Simulation summary

Q: What does r²SCAN give for O vacancy in the vicinity of the a-InGaZnO$_4$/a-SiO$_2$ interface (2.2 Å into the amorphous InGaZnO4 from interface 1, at a site bonded to 1 Ga + 1 In + 1 Zn) (remark: one site in one model; one charge is only metastable; the glass itself may hold the carrier; a lower structure may be missing; the same calculation in HSE06 missed its lab check)?
A: The E(+2/+1) − E$_V$, with E$_V$ of amorphous InGaZnO$_4$ is 2.14 eV and the E(+2/0) − E$_V$, with E$_V$ of amorphous InGaZnO$_4$ is 1.57 eV.